Co3Cu2Be2Al2 (I4/mmm, tetragonal)
functional: DFT (PBEsol)
intrinsic resistivity at 300 K: 5 μΩ-cm